{"formula": "Al at the coincidence interface of Cu(111) with O-terminated α-Al2O3(0001)", "case": "most stable site, one solute atom per 0.72 nm², matched at 13:4 surface cells, rotated by 13.9°, Al2O3 strained by -4.2% and -4.2%", "xc": "r²SCAN", "remark": "an idealized interface, with no sites tried inside the Al2O3; a lower, rearranged form isn't counted; the host has moments that may be an artifact", "distance from the Al solute to the nearest O atom [angstrom]": 1.75, "atoms-in-molecules (AIM) charge of the Al solute atom [e]": 2.58, "Voronoi volume of the Al solute [Å³]": 6.4}
{"formula": "glassy TiSi₂O₆", "case": "one NH3 molecule", "xc": "transition-state theory on PBE0-D3(BJ) on r2SCAN+rVV10 geometries", "remark": "not checked against measurements; a learned potential made the glass; uncertain by an order of magnitude or more; a real film may be far more permeable; in some cells one of the path's saddles is unconfirmed, so the barrier may be too low, or a lower path may be missing, or counted from a lower form of the glass", "log10 permeability in mol/(m s Pa) at 200 °C (dilute-gas limit, median of 5 cells)": -20.6, "log10 permeability in mol/(m s Pa) at 400 °C (dilute-gas limit, median of 5 cells)": -19.1, "log10 permeability in mol/(m s Pa) at 900 °C (dilute-gas limit, median of 5 cells)": -17.6}
{"formula": "Hf₀.₅Zr₀.₅O₂ (polar orthorhombic Pca2₁) doped with Y on 12.5% of the cation sublattice and charge-balanced by vacancies on 3.12% of O sites", "case": "(111) film at 0% biaxial strain, one quasi-random Hf14Zr14Y4O62 cell, uniform polarization reversal with oxygen crossing the cation planes, through Pbcm", "xc": "r²SCAN", "remark": "not checked against measurements", "polarization switching barrier [meV per formula unit]": 178.6, "energy difference between the reversed and initial states at fixed dopant positions [meV per formula unit]": 22.1, "P_s along c (ΔP/2) [μC/cm²]": 71.0}
{"formula": "amorphous InGaZnO4 of low density (5.24 g/cm³)", "case": "O atom (bonded to 1 In, 2 Ga and 1 Zn; to 1 In, 1 Ga and 2 Zn without the defect; 2.65 Å from the defect) at an O vacancy holding one H (charge -1; as H on metal; the missing O was bonded to 2 In and 1 Zn; nearest metals In at 1.5 Å, In at 1.8 Å, Zn at 2.1 Å, Ga at 3.3 Å and Zn at 3.5 Å)", "xc": "LAK on r2SCAN geometries", "remark": "such values missed their lab check; a learned potential made the glass; it may ionize in a larger cell; metals trap two of the electrons, and in HSE06 such forms are almost never as stable as charge +1", "¹⁷O QCC (C_Q) [MHz]": -2.58}
{"formula": "zinc-blende CdTe", "sg": "F-43m", "case": "Ag on Cd's site, net spin 1 μB at charge 0 and 0 μB at charge -1", "xc": "HSE06", "ΔQ (0/-1) [amu^½ Å]": 2.11, "largest atomic displacement between the 0 and -1 charge states [angstrom]": 0.06}
{"formula": "a shorted capacitor of polar (Pca21) ZrO2 (001) between Mo(110) electrodes", "case": "8 cation planes thick, bcc Mo strained to fit the film, abrupt single-domain model, polarization counted from cubic fluorite, with 1/2 F added for each outermost cation at its top interface, polarized toward the top interface", "xc": "TASK on r2SCAN+rVV10 geometries", "remark": "not checked against measurements", "Φ_n(top interface) − Φ_n(stoichiometric top interface) [eV]": 0.14}
{"formula": "the reactant complex of the gas-phase reaction WCl5 + Si(NH2)(OSiH3)3 → W(NHSi(OSiH3)3)Cl4 + HCl", "case": "doublet; second reactant: a molecular model of an amino group on oxide; surface modeled: silicon oxynitride", "xc": "r2SCAN-D4//ωB97X-D3(BJ)", "remark": "not checked against measurements; strong spin-orbit coupling is left out", "enthalpy at 298 K with respect to the infinitely separated reactants [kJ mol⁻¹]": -106.9}
{"formula": "hydroxylated monoclinic HfO₂(-111) surface (2.3 terminal OH/nm², 2.3 bridging OH/nm²)", "case": "O atom (bonded to C and Ti, and to Hf of the surface; one of 2 alike) of intact adsorbed Ti(OiPr)4, coverage 0.57 per nm²", "xc": "r2SCAN ΔSCF on r2SCAN+rVV10 geometries", "remark": "not checked against measurements", "ΔE_B O 1s vs. gas-phase Ti(OiPr)4 O bonded to C and Ti [eV]": -0.22, "initial-state part of the O 1s shift (relative to O bonded to C and Ti in gaseous Ti(OiPr)4) [eV]": 0.80, "final-state (screening) part of the O 1s shift (relative to O bonded to C and Ti in gaseous Ti(OiPr)4) [eV]": -1.02}
{"formula": "normal-density amorphous SiO₂ generated by bond switching", "case": "one HCl molecule, at one cell's bottleneck, centred 2.49 Å from the nearest atom of the undisturbed glass, closest contact H to O 2.55 Å", "xc": "r2SCAN+rVV10", "remark": "not checked against measurements; the glass is a bond-switching model; the gas only turns or shifts at the saddle; the top is approximate, as no saddle converged", "energy barrier for permeation from the gas phase to the highest saddle point on the most favourable path through the glass [eV]": 0.40, "diffusion energy barrier ΔE_diff (top of the easiest pathway through the glass, with the lowest-energy site as zero) [eV]": 0.84, "ΔE_ZPE for the barrier to permeation [eV]": 0.06}
{"formula": "C14 YOs₂", "case": "(11-20) top surface, current in that plane and perpendicular to [0001], single crystal with fully diffuse surfaces", "xc": "PBEsol + a Boltzmann size-effect model", "remark": "not checked against measurements; its bulk resistivity comes from a calculation that missed its lab check; the phonons aren't converged; the lattice has imaginary phonons at 295 K in one or more functionals; the mean free path is too short for Boltzmann transport to be reliable", "ρ_film (5 nm, 295 K) [μΩ-cm]": 99.7, "ρ_film (10 nm, 295 K) [μΩ-cm]": 92.7, "ρ_film (20 nm, 295 K) [μΩ-cm]": 89.4}
{"formula": "clean (010)-oriented β-Ga₂O₃ slab", "case": "reaction Ga(OiPr)* + iPrOH(g) → Ga(OiPr)2* + H* (on O) at a top Ga atom (originally bonded to 3 O), 1.37 nm² cell", "xc": "r2SCAN+rVV10", "remark": "not checked against measurements; a state may be metastable; the surface is metastable, as it has a lower form", "reaction energy ΔE for taking up the ligand [eV]": -2.55}
{"formula": "wurtzite GaN", "sg": "P63mc", "case": "vacancy of Ga next to interstitial F, net spin 0 μB at charge -2 and 1 μB at charge -3", "xc": "DD-r2SCAN", "remark": "a lower electronic state was found; one charge is never the lowest (negative U); such values missed their lab check", "vertical excitation energy from the defect level to the CBM, initial charge state -3 [eV]": 3.12, "vertical luminescence energy for valence-band hole capture, initial defect charge -3 [eV]": 0.57}
{"formula": "P21/c HfO₂ with 12.5% of the cations replaced by Tm, charge-balanced by O vacancies at 3.12% site concentration", "case": "stress-free, one quasi-random Hf28Tm4O62 cell", "xc": "r²SCAN", "remark": "not checked against measurements", "ΔE vs. Pca2_1 [meV per formula unit]": -37.3}
{"formula": "amorphous phase of In-Ga-Zn-O with 3:2:1 cation stoichiometry", "case": "O atom (bonded to 2 In and 1 Zn; to 2 In, 1 Ga and 1 Zn without the defect; 3.29 Å from the defect) at interstitial H (charge -1; as a hydroxyl; nearest metals Ga at 2.5 Å, In at 2.6 Å, Zn at 2.6 Å, Zn at 3.0 Å and In at 3.1 Å)", "xc": "r²SCAN", "remark": "not checked against measurements; a learned potential made the glass; it may ionize in a larger cell; metals trap two of the electrons, and in HSE06 such forms are almost never as stable as charge +1; includes a lasting rearrangement of the glass; without the cell's charged background, about 0.2 eV higher per unit of positive charge; with the core hole its sign may differ", "initial-state contribution to the O 1s binding energy shift from the average over O atoms in the defect-free film [eV]": -0.22, "ΔE_B(O 1s, initial state) with respect to the same site in the defect-free cell [eV]": -0.17}
{"formula": "Re_3 supported on hydroxylated α-Al₂O₃ (0001) with 15.3 bridging OH/nm²", "case": "lowest heaped or upright form", "xc": "r2SCAN+rVV10", "shortest Re-Re distance in the cluster [angstrom]": 2.16, "shortest bond length to surface O [angstrom]": 2.09, "Q_Bader of the cluster [e]": -0.01, "Hirshfeld net spin population N↑ − N↓ of the cluster [Bohr magnetons]": 1.1, "cluster–substrate binding energy excluding the relaxation of the detached cluster (positive = bound) [eV]": 2.81}
{"formula": "AlEt3 adsorbed on a free monolayer of WS2", "case": "coverage 0.72 per nm², intact", "xc": "r2SCAN+rVV10", "remark": "not checked against measurements; counts from the monomer, though the vapour can be largely dimers", "adsorption energy (negative if bound) [eV]": -0.74}
{"formula": "initially bare Si(100), with buckled dimers (p(2×2)), then modified (added HBr: 6.8 per nm²)", "case": "recoil ejection of Br from the surface, kick along the outward normal to the Br atom, which has 1 Br-Si bond to the surface and is outermost, 1.18 nm² cell at 0 K, one trajectory after a recoil of 4.076 eV", "xc": "r2SCAN molecular dynamics", "remark": "may be off, as the trajectory didn't conserve energy well", "polar emission angle of Br₂(SiH) on clearing the surface [deg]": 27, "lateral KE of the ejected Br₂(SiH) as it comes clear [eV]": 0.02, "kinetic energy of the Br₂(SiH) group about its centre of mass as it comes free [eV]": 0.39, "kinetic energy E_k of the slab as the Br₂(SiH) comes free of the surface [eV]": 0.43, "Δr_max of the slab atoms as the ejected Br₂(SiH) comes clear [angstrom]": 0.98}
{"formula": "short-circuited metal-insulator-metal stack (metal: Pt(111), insulator: wurtzite Al₀.₆₇Sc₀.₃₃N(0001))", "case": "8 cation planes thick, ordered alloy with zigzag chains of the rarer cation, fcc Pt strained to fit the film, abrupt single-domain model, with 1 N removed and 1 O added for each outermost cation at its top interface, at the bottom electrode", "xc": "TASK on r2SCAN+rVV10 geometries", "remark": "the same calculation in r2SCAN+rVV10 missed its lab check; a band edge is near the Fermi level in r2SCAN+rVV10, so carriers may spill into the film; includes any change in the interface's bonding", "Δφ_Bn on switching P from pointing toward the electrode to pointing away from it [eV]": -0.66}
{"formula": "second transition state in the aqueous cleavage of the Si-N bond of SiF₃-NHSiF₃ (a silicon nitride cluster model) by HF with H₃O⁺", "case": "3 further explicit waters, etchant at 1 mol/L, its parts already together, associative path; at this point: H transfer", "xc": "B3LYP-D4/C-PCM", "Si–N distance to the leaving group [angstrom]": 1.826, "modulus of the imaginary frequency ω_i [1/cm]": 702}
{"formula": "aqueous reaction of the OH⁻ anion with Zn(OH)(H₂O)₂-OSn(OH)₃ (a model cluster for oxides of In, Ga, Zn or Sn, including IGZO and ITO) that breaks the Zn-O bond", "case": "3 further explicit waters, etchant at 1 mol/L, hydrolysis", "xc": "r2SCAN-D4/SMD//B3LYP-D4", "remark": "this method missed its lab check; the change with temperature is unreliable; the metal has fewer neighbors than in many solids, so may react far more easily than its film; the metal may hold too few waters; ωB97M-V's barriers on metals are below measured ones; forms with a further bridge, which can be much lower, were left out", "log10(k_Eyring/s⁻¹) per bond at 80 °C with 1 mol/L etchant": 7.2}
{"formula": "amorphous oxide of Ga and Zn in the atomic ratio 5:1", "case": "Ga atom (with a share of the trapped electrons; neighbours O at 1.92, 1.92, 1.93 and 2.33 Å; nearest metal Ga at 2.41 Å; 1.76 Å from the defect) at an O vacancy (charge 0; the missing O was bonded to 3 Ga and 1 Zn; nearest metals Ga at 1.4 Å, Ga at 1.8 Å, Zn at 2.6 Å, Ga at 2.8 Å and Ga at 3.5 Å)", "xc": "r2SCAN ΔSCF", "remark": "not checked against measurements; a learned potential made the glass; includes a lasting rearrangement of the glass", "Ga 2p XPS binding energy shift vs. the mean over Ga atoms in the defect-free film [eV]": -0.66}
{"formula": "near-interface As vacancy at Al₂O₃ on As-terminated In₀.₅Ga₀.₅As(001)", "case": "1.1 Å into the In0.5Ga0.5As from interface 1, the upper As-terminated (001) face of In0.5Ga0.5As against Al2O3, at a site bonded to 1 Al + 1 Ga + 1 In", "xc": "r²SCAN", "remark": "one site in one model; shallow levels aren't counted", "thermodynamically stable charge state for all Fermi levels in the In₀.₅Ga₀.₅As gap [e]": 1}
{"formula": "amorphous indium tin zinc oxide (In:Sn:Zn = 3:1:2 in atomic ratio) with interstitial hydrogen", "case": "145-atom sample no. 2, Fermi level at the conduction band minimum, against ½H2", "xc": "DD-PBE0", "remark": "a learned potential made the glass; not checked against measurements; includes a lasting rearrangement of the glass", "formation energy of the charge -1 defect at its most stable site as an OH group with two electrons trapped alongside [eV]": -0.17}
{"formula": "orthorhombic IrSi", "sg": "Pnma, orthorhombic", "case": "Mo impurity, rich limits set by the pure elements or spontaneous vacancies, ignoring other compounds", "xc": "RPBE on r2SCAN geometries", "remark": "not checked against measurements", "Q_int (equilibrium, Ir-rich, from the most stable site) [eV]": 3.29, "Q_int (equilibrium, Si-rich, from the most stable site) [eV]": 4.28}